1. rutile-structured TiO₂, (101) film at -2% biaxial strain, space group P21/c, the ideal rutile cell's axes: r2SCAN+rVV10 (remark: this method missed its lab check; r2SCAN+rVV10 missed a lab check of how strain shifts anatase's soft mode; undoped rutile TiO2 comes out much too soft) soft-mode wavenumber along a 120 cm⁻¹, soft-mode frequency along the b axis 93 cm⁻¹, soft TO mode frequency for E ∥ c 120 cm⁻¹, soft-mode fraction of the ionic dielectric tensor component ε_ion,aa 0.72, relative weight of the soft mode in the phonon part of the permittivity (E ∥ b) 0.13, soft-mode fraction of the ionic dielectric constant along c 0.58
2. rutile-structured TiO₂ with Ti-site co-substitution of 1 Al and 1 Ta per 8-f.u. supercell, lowest-energy configuration found, (110) film epitaxially strained to IrO₂, space group Cm, axes of the ideal rutile cell with a ≤ b: DFT (LDA) (remark: the same calculation in r2SCAN+rVV10 missed its lab check; for one orientation of the dopants; the cell is polar, so this may be a frozen ferroelectric's response; r2SCAN+rVV10 missed a lab check of how strain shifts anatase's soft mode; undoped rutile TiO2 comes out much too soft) soft-mode wavenumber along a 25 cm⁻¹, soft-mode frequency along the b axis 25 cm⁻¹, soft TO mode frequency for E ∥ c 61 cm⁻¹, soft-mode fraction of the ionic dielectric tensor component ε_ion,aa 0.41, relative weight of the soft mode in the phonon part of the permittivity (E ∥ b) 0.41, soft-mode fraction of the ionic dielectric constant along c 0.35